Simulation summary

Calculations on orthorhombic As$_2$BaCaCd in No. 36 with DFT-PBEsol (remark: doubtful) yield a ⟨ε$_∞$⟩ of 11.39, a directionally averaged lattice thermal conductivity κ$_L$ at 300 K of 1.906 W m⁻¹ K⁻¹, an isotropic average of the lattice thermal conductivity tensor at 300 K in the absence of isotopic disorder of 1.915 W m⁻¹ K⁻¹ and a directionally averaged long-wavelength refractive index of 3.374.

With DFT-PBEsol, we obtain for tetragonal Mg$_2$SSe in No. 122 a ⟨ε$_∞$⟩ of 4.468, a directionally averaged long-wavelength refractive index of 2.114 and an optical birefringence (extraordinary minus ordinary) of 0.002.

Calculations on Ba2AuAs in R-3m with DFT-PBEsol (remark: doubtful) yield a ⟨ε$_∞$⟩ of 13.23, a directionally averaged lattice thermal conductivity κ$_L$ at 300 K of 1.175 W m⁻¹ K⁻¹, a κ$_L$ perpendicular to c at 300 K of 1.233 W m⁻¹ K⁻¹, a κ$_{ph}$ ∥ c at 300 K of 1.058 W m⁻¹ K⁻¹, an isotropic average of the lattice thermal conductivity tensor at 300 K in the absence of isotopic disorder of 1.175 W m⁻¹ K⁻¹ and a directionally averaged long-wavelength refractive index of 3.637.

With r2SCAN+D3(BJ)-ATM, we obtain for CsNaSeF6 in P312 (-2% biaxial strain in the (0001) plane) a ⟨ε$_∞$⟩ of 2.100, a directionally averaged long-wavelength refractive index of 1.449 and an optical birefringence (extraordinary minus ordinary) of 0.000.

Calculations on rhombohedral F$_6$PbPd in No. 148 with N12 yield a ⟨ε$_∞$⟩ of 3.694 and a directionally averaged long-wavelength refractive index of 1.922.

With DFT-PBEsol, we obtain for rhombohedral Ag$_3$K$_2$NaSb$_2$ in No. 166 (remark: doubtful) a ⟨ε$_∞$⟩ of 10.98 and a directionally averaged long-wavelength refractive index of 3.314.

Calculations on monoclinic Ac$_2$AlInTe$_4$ in No. 6 with DFT-PBEsol (remark: doubtful) yield a ⟨ε$_∞$⟩ of 14.99 and a directionally averaged long-wavelength refractive index of 3.871.

With DFT-PBEsol, we obtain for Bi1 I6 In1 Rb2 in #148 (on the lattice of Cs2InBiI6) (remark: doubtful) a ⟨ε$_∞$⟩ of 6.853 and a directionally averaged long-wavelength refractive index of 2.618.